{"formula": "orthorhombic TaBr2Cl2", "sg": "Immm, orthorhombic", "xc": "r²SCAN+rVV10", "average Ta Bader charge [e]": 2.07, "average Br Bader charge [e]": -0.48, "average Cl Bader charge [e]": -0.55}
{"formula": "Ta2V3Cr", "sg": "R-3m", "xc": "r2SCAN meta-GGA", "reflectance at 450 nm [%]": 64, "reflectance at 550 nm [%]": 61, "reflectance at 633 nm [%]": 63, "reflectance at 650 nm [%]": 63}
{"formula": "tetragonal BaCaMg2Rh", "sg": "P4/mmm, tetragonal", "xc": "r2SCAN meta-GGA", "density of electronic states at εF [per eV per atom]": 0.57}
{"formula": "ZnGa2Sn2", "sg": "P4/mbm", "xc": "r2SCAN meta-GGA", "ε2 at 3 eV excluding the intraband (Drude) term": 7.0, "ε2 at 5 eV excluding the intraband (Drude) term": 3.2}
{"formula": "TiNiAl2", "sg": "P4/mmm", "xc": "r2SCAN meta-GGA", "heat of formation [eV per atom]": -0.58}
{"formula": "monoclinic Te2BrCl", "sg": "C2/m, monoclinic", "xc": "r²SCAN+rVV10", "hole eff. mass (11° from c) [m_0]": 1.1, "hole effective mass along b [m_0]": 1.8, "hole effective mass at 11° from the normal to the bc plane [m_0]": 2.5}
{"formula": "monoclinic HfTi2Ni3PdAs4", "sg": "Pm, monoclinic", "xc": "r2SCAN meta-GGA", "average Bader volume of Hf [Å^3]": 13.3, "average Bader volume of Ti [Å^3]": 10.3, "average Bader volume of Ni [Å^3]": 12.9, "average Bader volume of Pd [Å^3]": 16.8, "average Bader volume of As [Å^3]": 20.0}
{"formula": "trigonal BaPt2O6", "sg": "P-31m, trigonal", "xc": "r2SCAN meta-GGA", "density of electronic states at εF [per eV per atom]": 0.077}